Nb12MoO33 (space group P1, triclinic) was studied in DFT (r2SCAN) (remark: signs depend on the cell's orientation), where its Pockels coefficient (r51) equals -0.01 pm/V, its Pockels coefficient (r43) equals 0.01 pm/V, its Pockels coefficient (r13) equals 0.01 pm/V, its Pockels coefficient (r22) equals -0.01 pm/V, its Pockels coefficient (r23) equals -0.01 pm/V and its Pockels coefficient (r33) equals 0.00 pm/V.

Within DFT (r2SCAN), Pr4O4Se3 (space group Amm2, orthorhombic) (remark: signs depend on the cell's orientation) is found to have a Pockels coefficient (r51) of 7.14 pm/V, a Pockels coefficient (r13) of 7.06 pm/V, a Pockels coefficient (r33) of 1.14 pm/V, a Pockels coefficient (r23) of -0.09 pm/V and a Pockels coefficient (r42) of 0.08 pm/V.

CaLaGa3S7 (space group P21, monoclinic) was studied in DFT (r2SCAN) (remark: signs depend on the cell's orientation), where its Pockels coefficient (r63) equals 1.58 pm/V, its Pockels coefficient (r52) equals 0.97 pm/V, its Pockels coefficient (r32) equals -0.56 pm/V, its Pockels coefficient (r43) equals -0.56 pm/V, its Pockels coefficient (r12) equals -0.41 pm/V and its Pockels coefficient (r22) equals 0.24 pm/V.

CuGaTeS (space group Cc) was studied in DFT (r2SCAN) (remark: signs depend on the cell's orientation), where its Pockels coefficient (r62) equals 1.05 pm/V, its Pockels coefficient (r11) equals 1.02 pm/V, its Pockels coefficient (r21) equals 0.67 pm/V and its Pockels coefficient (r33) equals -0.29 pm/V.

BaTa2N4 (space group Cc, monoclinic) was studied in DFT (r2SCAN) (remark: signs depend on the cell's orientation), where its Pockels coefficient (r11) equals -4.25 pm/V, its Pockels coefficient (r23) equals -2.64 pm/V, its Pockels coefficient (r42) equals -1.87 pm/V, its Pockels coefficient (r31) equals 1.62 pm/V, its Pockels coefficient (r53) equals 1.44 pm/V and its Pockels coefficient (r33) equals 0.85 pm/V.

AgIn5Se4S4 (space group P-42m, tetragonal) was studied in r2SCAN and r2SCAN+rVV10 (remark: signs depend on the cell's orientation), where its Pockels coefficient (r41) equals -4.37 pm/V and its Pockels coefficient (r63) equals -4.29 pm/V.

Within DFT (r2SCAN), ZnO (space group F-43m) (remark: signs depend on the cell's orientation) is found to have a Pockels coefficient (r41) of 3.71 pm/V.

Within r2SCAN and r2SCAN+U, Ca2W3O8 (space group Cm, monoclinic) (remark: signs depend on the cell's orientation) is found to have a Pockels coefficient (r53) of 2.96 pm/V, a Pockels coefficient (r31) of 2.55 pm/V, a Pockels coefficient (r33) of 2.07 pm/V, a Pockels coefficient (r51) of -1.98 pm/V, a Pockels coefficient (r42) of -1.45 pm/V and a Pockels coefficient (r11) of 1.41 pm/V.

half-Heusler FeTiTe was studied in DFT (r2SCAN) (remark: signs depend on the cell's orientation), where its Pockels coefficient (r41) equals 1.63 pm/V.

ordered In0.25Ga0.75N (space group Cm, monoclinic) was studied in DFT (r2SCAN) (remark: signs depend on the cell's orientation), where its Pockels coefficient (r23) equals -0.70 pm/V, its Pockels coefficient (r51) equals 0.62 pm/V, its Pockels coefficient (r13) equals 0.62 pm/V, its Pockels coefficient (r21) equals -0.62 pm/V, its Pockels coefficient (r42) equals -0.54 pm/V and its Pockels coefficient (r33) equals -0.50 pm/V.

CuMg2GaSe4 (space group I-42m, tetragonal) was studied in DFT (r2SCAN) (remark: signs depend on the cell's orientation), where its Pockels coefficient (r63) equals 1.36 pm/V and its Pockels coefficient (r41) equals 0.30 pm/V.

Within DFT (r2SCAN), CdSiAsP (space group Cc, monoclinic) (remark: signs depend on the cell's orientation) is found to have a Pockels coefficient (r13) of 3.55 pm/V, a Pockels coefficient (r23) of -3.52 pm/V, a Pockels coefficient (r51) of 3.48 pm/V, a Pockels coefficient (r42) of -3.46 pm/V, a Pockels coefficient (r11) of -0.28 pm/V and a Pockels coefficient (r31) of 0.23 pm/V.

BiAlO3 (space group Pmc21) was studied in DFT (r2SCAN) (remark: signs depend on the cell's orientation), where its Pockels coefficient (r51) equals 9.84 pm/V, its Pockels coefficient (r33) equals 8.51 pm/V, its Pockels coefficient (r42) equals 5.99 pm/V, its Pockels coefficient (r23) equals 4.89 pm/V and its Pockels coefficient (r13) equals 2.72 pm/V.

CaYAsSe (space group R3m, rhombohedral) was studied in r2SCAN and r2SCAN+rVV10 (remark: signs depend on the cell's orientation), where its Pockels coefficient (r22) equals -1.28 pm/V, its Pockels coefficient (r13) equals -1.26 pm/V, its Pockels coefficient (r33) equals -0.91 pm/V and its Pockels coefficient (r51) equals -0.26 pm/V.

beta-AgI was studied in r2SCAN and r2SCAN+rVV10 (remark: signs depend on the cell's orientation), where its Pockels coefficient (r33) equals -4.05 pm/V, its Pockels coefficient (r13) equals 2.28 pm/V and its Pockels coefficient (r51) equals 2.08 pm/V.

SrBe3O4 (space group P-62c, hexagonal) was studied in DFT (r2SCAN) (remark: signs depend on the cell's orientation), where its Pockels coefficient (r11) equals -0.25 pm/V.

Ag2GeTeO6 (space group R3, rhombohedral) was studied in DFT (r2SCAN) (remark: signs depend on the cell's orientation), where its Pockels coefficient (r33) equals 1.10 pm/V, its Pockels coefficient (r22) equals 0.35 pm/V, its Pockels coefficient (r41) equals -0.34 pm/V, its Pockels coefficient (r51) equals 0.30 pm/V, its Pockels coefficient (r11) equals -0.26 pm/V and its Pockels coefficient (r13) equals -0.23 pm/V.

Within DFT (r2SCAN), P2O5 (space group Fdd2, orthorhombic) (remark: signs depend on the cell's orientation) is found to have a Pockels coefficient (r42) of -1.46 pm/V, a Pockels coefficient (r51) of -1.35 pm/V, a Pockels coefficient (r33) of -0.75 pm/V, a Pockels coefficient (r13) of 0.10 pm/V and a Pockels coefficient (r23) of -0.03 pm/V.

CaSc2HfS6 (space group R3, rhombohedral) was studied in DFT (r2SCAN) (remark: signs depend on the cell's orientation), where its Pockels coefficient (r11) equals -3.36 pm/V, its Pockels coefficient (r51) equals -2.13 pm/V, its Pockels coefficient (r13) equals -1.62 pm/V, its Pockels coefficient (r22) equals -0.79 pm/V, its Pockels coefficient (r41) equals -0.24 pm/V and its Pockels coefficient (r33) equals -0.10 pm/V.

Within DFT (r2SCAN), CuMg2InS4 (space group I-42m, tetragonal) (remark: signs depend on the cell's orientation) is found to have a Pockels coefficient (r63) of -1.36 pm/V and a Pockels coefficient (r41) of 0.64 pm/V.

Within DFT (r2SCAN), K4Al3Si3O12Cl (space group P-43n) (remark: signs depend on the cell's orientation) is found to have a Pockels coefficient (r41) of 0.53 pm/V.

Within r2SCAN and r2SCAN+rVV10, Li3VO4·8H2O (space group P1, triclinic) (remark: signs depend on the cell's orientation) is found to have a Pockels coefficient (r12) of -0.48 pm/V, a Pockels coefficient (r23) of 0.42 pm/V, a Pockels coefficient (r33) of 0.29 pm/V, a Pockels coefficient (r52) of 0.16 pm/V, a Pockels coefficient (r41) of -0.11 pm/V and a Pockels coefficient (r63) of 0.10 pm/V.

CuAl5Te8 (space group C2, monoclinic) was studied in r2SCAN and r2SCAN+rVV10 (remark: signs depend on the cell's orientation), where its Pockels coefficient (r63) equals 0.01 pm/V and its Pockels coefficient (r41) equals 0.01 pm/V.

Within DFT (r2SCAN), HgZn3S4 (space group P-43m) (remark: signs depend on the cell's orientation) is found to have a Pockels coefficient (r41) of -4.27 pm/V.

CaZnOS (space group P63mc) was studied in DFT (r2SCAN) (remark: signs depend on the cell's orientation), where its Pockels coefficient (r33) equals 3.12 pm/V, its Pockels coefficient (r13) equals 0.67 pm/V and its Pockels coefficient (r51) equals 0.47 pm/V.

Ag2BeGeS4 (space group I-4, tetragonal) was studied in DFT (r2SCAN) (remark: signs depend on the cell's orientation), where its Pockels coefficient (r41) equals -3.42 pm/V, its Pockels coefficient (r63) equals -3.03 pm/V, its Pockels coefficient (r13) equals -1.77 pm/V and its Pockels coefficient (r51) equals -1.43 pm/V.

BaMgO2 (space group P3121, trigonal) was studied in DFT (r2SCAN) (remark: signs depend on the cell's orientation), where its Pockels coefficient (r11) equals -3.64 pm/V and its Pockels coefficient (r41) equals -0.09 pm/V.

Y2TeO6 (space group P212121, orthorhombic) was studied in DFT (r2SCAN) (remark: signs depend on the cell's orientation), where its Pockels coefficient (r63) equals 0.54 pm/V, its Pockels coefficient (r52) equals 0.41 pm/V and its Pockels coefficient (r41) equals 0.17 pm/V.

AgCuIn2Sn2S8 (space group Imm2, orthorhombic) was studied in DFT (r2SCAN) (remark: signs depend on the cell's orientation), where its Pockels coefficient (r33) equals -1.48 pm/V, its Pockels coefficient (r23) equals 1.30 pm/V, its Pockels coefficient (r13) equals -0.92 pm/V, its Pockels coefficient (r51) equals -0.88 pm/V and its Pockels coefficient (r42) equals 0.64 pm/V.

Te2SO4F6 (space group P212121) was studied in DFT (r2SCAN) (remark: signs depend on the cell's orientation), where its Pockels coefficient (r41) equals -2.36 pm/V, its Pockels coefficient (r63) equals -0.63 pm/V and its Pockels coefficient (r52) equals -0.25 pm/V.

CaBi2PdO6 (space group R3, rhombohedral) was studied in DFT (r2SCAN) (remark: signs depend on the cell's orientation), where its Pockels coefficient (r51) equals -9.77 pm/V, its Pockels coefficient (r11) equals -8.39 pm/V, its Pockels coefficient (r13) equals -7.22 pm/V, its Pockels coefficient (r41) equals -6.79 pm/V, its Pockels coefficient (r33) equals -6.20 pm/V and its Pockels coefficient (r22) equals -3.54 pm/V.